Calculations on BH2Br on Mo(321) with detailed balance with unit sticking on RPBE//rev-vdW-DF2 (remark: the same calculation in rev-vdW-DF2 missed its lab check on binding energies; some starts fell apart, so it may be short-lived) yield a log10(k_des/s⁻¹) at 200 °C of -4.1, a log10(k_des/s⁻¹) at 300 °C of -0.4 and a log10(k_des/s⁻¹) at 400 °C of 2.1.